DFT results

compound	space group	method	remark	ΔE_mix vs. Cm Ga6PN5 and Cm Al6PN5 [meV atom⁻¹]
GaAl5PN5	No. 8	r2SCAN	doubtful: it includes the strain energy of another functional's geometry	-2.600